Computed values

In$_{2}$SnBi$_{2}$ (No. 12), Al substituting for Sn (Al$_\text{Sn}$), 25% Al doping by BEEF-vdW (remark: doubtful) -> density of electronic states g(E) within roughly 0.4 eV on either side of the Fermi level 0.467 states/eV per atom
Y6AsN2S2 (C2/m), Ti substituting for Y (site 1 of 2), 1 in 24 by vdW-DF3-opt2 -> density of electronic states g(E) within roughly 0.4 eV on either side of the Fermi level 0.415 states/eV per atom
Ba$_{8}$SrPt$_{4}$ (No. 2), neutral interstitial C (C$_\text{i}$), supercell of 26 atoms by r2SCAN -> density of electronic states g(E) within roughly 0.4 eV on either side of the Fermi level 0.631 states/eV per atom
Ti$_{10}$Ga$_{3}$As$_{3}$ (No. 189), neutral Ga antisite on the Ti site (Ga$_\text{Ti}$) (next to 3 As, 3 Ga and 2 Ti), supercell of 48 atoms by r2SCAN -> density of electronic states g(E) within roughly 0.4 eV on either side of the Fermi level 0.701 states/eV per atom
TiRh$_{2}$Ni (No. 123), Cu substituting for Ni (Cu$_\text{Ni}$), 1 in every 8 substituted by HSE06 -> density of electronic states g(E) within roughly 0.4 eV on either side of the Fermi level 0.611 states/eV per atom
ZrVRh$_{6}$ (No. 123) by BEEF-vdW -> density of electronic states g(E) within roughly 0.4 eV on either side of the Fermi level 0.806 states/eV per atom
Ti$_{6}$PtAu (No. 200), Cu substituting for Au (Cu$_\text{Au}$), 1 in every 4 substituted by optB88-vdW -> density of electronic states g(E) within roughly 0.4 eV on either side of the Fermi level 1.221 states/eV per atom
Cr3Si (Pm-3n) by r2SCAN-L -> density of electronic states g(E) within roughly 0.4 eV on either side of the Fermi level 0.692 states/eV per atom
V$_{3}$N$_{2}$ (No. 167), neutral N self-interstitial (N$_\text{i}$), supercell of 40 atoms by PBEsol -> density of electronic states g(E) within roughly 0.4 eV on either side of the Fermi level 0.709 states/eV per atom
Sc2IrCu (P4/mmm), neutral Sc-on-Ir antisite, 32-atom cell by HSEsol -> density of electronic states g(E) within roughly 0.4 eV on either side of the Fermi level 0.478 states/eV per atom
Pt₂RhSc (P4/mmm, #123), neutral V(Pt), 32-atom host supercell by PBEsol -> density of electronic states g(E) within roughly 0.4 eV on either side of the Fermi level 0.809 states/eV per atom
Nb$_{2}$MoAlC$_{2}$ (No. 156), neutral C vacancy (V$_\text{C}$) (site 4 of 4), supercell of 48 atoms by PBEsol -> density of electronic states g(E) within roughly 0.4 eV on either side of the Fermi level 0.418 states/eV per atom
famatinite Cu$_{3}$SbS$_{4}$, Ga substituting for Cu (Ga$_\text{Cu}$) (site 2 of 2), 1 in every 12 substituted by PBEsol -> density of electronic states g(E) within roughly 0.4 eV on either side of the Fermi level 0.379 states/eV per atom
Sr$_{3}$Al$_{2}$SnO$_{9}$ (No. 164), neutral O self-interstitial (O$_\text{i}$), supercell of 45 atoms by HLE17 -> density of electronic states g(E) within roughly 0.4 eV on either side of the Fermi level 0.534 states/eV per atom
Mo$_{4}$C$_{3}$Si (No. 25) by AM05 -> density of electronic states g(E) within roughly 0.4 eV on either side of the Fermi level 0.363 states/eV per atom
NbW$_{4}$S$_{10}$ (No. 8), neutral S vacancy (V$_\text{S}$) (site 3 of 10), supercell of 30 atoms by r2SCAN+D3(BJ)+SOC -> density of electronic states g(E) within roughly 0.4 eV on either side of the Fermi level 0.237 states/eV per atom
Mn$_{2}$ZnO$_{6}$ (No. 162), neutral Mn vacancy (V$_\text{Mn}$), supercell of 27 atoms by HSE06 -> density of electronic states g(E) within roughly 0.4 eV on either side of the Fermi level 0.108 states/eV per atom, near-E$_{F}$ spin polarization 99.99 %, cell spin magnetic moment 5 Bohr magnetons, maximum local spin moment 2.664 Bohr magnetons
Ag$_{7}$In (No. 225), Pb substituting for In (Pb$_\text{In}$), 1 in every 4 substituted by HSE06 -> density of electronic states g(E) within roughly 0.4 eV on either side of the Fermi level 0.208 states/eV per atom
Ti$_{3}$VN$_{4}$ (No. 65), neutral vanadium vacancy (Vac$_\text{V}$), supercell of 32 atoms by mBEEF -> density of electronic states g(E) within roughly 0.4 eV on either side of the Fermi level 0.434 states/eV per atom
Fe$_{8}$Al (No. 139), Pt substituting for Fe (Pt$_\text{Fe}$) (next to 1 Al and 13 Fe), 1 in every 24 substituted by PBEsol -> density of electronic states g(E) within roughly 0.4 eV on either side of the Fermi level 0.938 states/eV per atom, near-E$_{F}$ spin polarization 13.48 %, cell spin magnetic moment 47.76 Bohr magnetons, maximum local spin moment 2.249 Bohr magnetons
TaSi2 (P3212), K substituting for Ta, 1 in 9 by HSE06 -> density of electronic states g(E) within roughly 0.4 eV on either side of the Fermi level 0.227 states/eV per atom
Zr$_{3}$TiSeTe$_{7}$ (No. 156), neutral Zr vacancy (V$_\text{Zr}$) (site 3 of 3), supercell of 36 atoms by r2SCAN+D3(BJ) -> density of electronic states g(E) within roughly 0.4 eV on either side of the Fermi level 0.425 states/eV per atom
La$_{2}$Zn$_{2}$In (No. 127), neutral La antisite on the In site (La$_\text{In}$), supercell of 30 atoms by r2SCAN+D3(BJ)+SOC -> density of electronic states g(E) within roughly 0.4 eV on either side of the Fermi level 0.787 states/eV per atom
Ta$_{5}$Ti$_{2}$C$_{7}$ (No. 166), Zr substituting for Ti (Zr$_\text{Ti}$), 25% Zr doping by BEEF-vdW -> density of electronic states g(E) within roughly 0.4 eV on either side of the Fermi level 0.300 states/eV per atom